tetragonal Rb₂Cu₂TiS₄ in P4₂/mcm, no. 132 was studied in harmonic phonons in HSE06 (as a correction to r2SCAN's), where its one-dimensional root-mean-square displacement of copper at 298 K (HSE06) equals 0.128 Å and its Cu phonon band center from HSE06 equals 115 cm⁻¹.
Within r²SCAN, cubic Li₃Mn₄FeNi₃CuGe₄ in P4̄3m, no. 215 is found to have a bulk modulus B of 108 GPa.
orthorhombic ScRh₃Ga₂ in Cmmm, no. 65 was studied in r²SCAN, where its formation energy from the elements equals -0.91 eV per atom.
Within revTPSS, tetragonal Ag₂ZnSiTe₄ in I4̄2m, no. 121 is found to have an atomic volume of 29.6 Å3/atom.
rhombohedral CdBe₅Se₆ in R3, no. 146 was studied in HSE06, where its atomic volume equals 18.8 Å3/atom.
Within Boltzmann equation in r2SCAN+rVV10, Cd4SiAs4 in P-421c (temperature: 300) is found to have an isotropic average of the lattice thermal conductivity tensor at 300 K (Boltzmann transport, r2SCAN meta-GGA) of 0.57 W/mK, a lattice thermal conductivity along the least conductive direction at 300 K (BTE, r2SCAN) of 0.51 W/mK, a highest-to-lowest directional ratio of lattice thermal conductivity κl at 300 K obtained by solving the BTE with r2SCAN force constants of 1.18, a mode-averaged phonon linewidth normalized by frequency at 300 K in r2SCAN with van der Waals corrections of 7.8 % and a relative coherence contribution to the lattice thermal conductivity at 300 K (dispersion-corrected r2SCAN) of 47 %.
Within r²SCAN, rhombohedral Li₃BO (0001) in R3̄m, no. 166 is found to have a surface energy of 0.18 J m-2.
orthorhombic ZnAl₂TiN₄ in Pmn2₁, no. 31 was studied in r²SCAN, where its crystallographic density Dx equals 4.15 g/cm^3, its energy above the lowest-energy combination of other phases equals 23 meV atom⁻¹ and its cohesive energy of the solid equals 5.39 eV per atom.
Within ensemble Monte Carlo (on r2SCAN's valleys corrected by HSE06), tetragonal HgZn₃Se₄ in I4̄2m, no. 121 (bands: hse06, direction: fastest, kelvin: 300, field: 100, length: 50) is found to have a peak electron drift velocity of 1.81 10⁷ cm/s, a field E at which electron vd reaches 90% of v_max of 17 kV/cm, an electric field at peak electron drift velocity of 22 kV/cm, a relative decrease in electron velocity between the peak-velocity field and twice that field of 31 %, a drift velocity of electrons in an electric field of 100 kV/cm of 0.83 10⁷ cm/s and an average energy per electron in an electric field of 100 kV/cm of 1.101 eV.
HfSnO4 in Pmc21 was studied in PBE0 (remark: without LO-TO splitting), where its top zone-centre optical mode equals 775 cm⁻¹.
hollandite TiO₂ was studied in r2SCAN+U, where its bulk modulus B equals 116 GPa. As measured, TiO2 (rutile, P42/mnm) has a bulk modulus of 210 GPa.
ScBeB2 in P-3m1 was studied in r²SCAN, where its net magnetization equals 0.00 μB per atom.
Within r²SCAN, the (110) surface of MgSiN2 in Pna21 is found to have a surface energy of 2.14 J m-2.
Within HSE06, rhombohedral Pb₄Te₃S in R3̄m, no. 166 is found to have a calculated band gap Eg of 0.98 eV.
Within r²SCAN, monoclinic Li₃NiIr₅Zn in Cm, no. 8 is found to have a crystallographic density Dx of 13.91 g/cm^3, a cohesive energy of the solid of 4.84 eV per atom and a D(EF) of 0.526 per eV per atom.
triclinic Hf₃ZrO₈ in P1̄, no. 2 was studied in r²SCAN, where its ε(0) equals 21.5.
triclinic Ca₂Hf₅O₁₂ in P1̄, no. 2 was studied in r2SCAN with independent particles and HSE06's gap, at 589 nm, where its refractive-index anisotropy Δn at 589 nm (when below the direct energy gap) equals 0.055 and its index of refraction at λ = 589 nm (if hν is below the direct bandgap) equals 2.01.
trigonal ScAlTeO₆ in P3̄1c, no. 163 was studied in r²SCAN, where its formation energy from the elements equals -2.51 eV per atom.
rhombohedral AgGaAl₂ in R3̄m, no. 166 was studied in G0W0 from r2SCAN, where its G0W0 electron lifetime at 2 eV equals 14.0 fs, its electron IMFP at 2 eV (G0W0) equals 19.0 nm, its electron IMFP at 5 eV (G0W0) equals 4.1 nm, its G0W0 hole lifetime at 2 eV equals 14.5 fs and its hole λ_inel (2 eV, G₀W₀) equals 15.1 nm.
Within r2SCAN+U, orthorhombic MgMn₂O₄ in Pbcm, no. 57 is found to have a net magnetization of 0.00 μB per atom. In experiments on MgMn2O4 (phase not stated), the saturation moment per atom is 0.029 μB (4.2 K, approximate).
Within r2SCAN+rVV10, ThOTe in P4/nmm is found to have a shear modulus of 55 GPa and an elastic modulus of 135 GPa.
Within r²SCAN, Ge2IrO6 in P42/mnm is found to have an atomic volume of 9.8 Å3/atom.
MgAl2SnS5 in P-3m1 was studied in r2SCAN+rVV10, where its shear modulus equals 19 GPa and its elastic modulus equals 49 GPa.
AlGeO3 in P-31m was studied in r²SCAN, where its bulk modulus B equals 146 GPa.